Simulation summary

PET-OMAD-S+D3(BJ) (machine-learned potential) gives SrYAuSTe2 in Cmcm (remark: without LO-TO splitting) a highest optical phonon frequency at Γ of 251 1/cm. HSE03 predicts that tetragonal lead iron sulfide PbFe₂S₄ in I4/m (remark: without LO-TO splitting) has a highest optical phonon frequency at Γ of 390 1/cm.